First-principles data

- MnNiAl (P4/nmm): DFT (r2SCAN) B0 205 GPa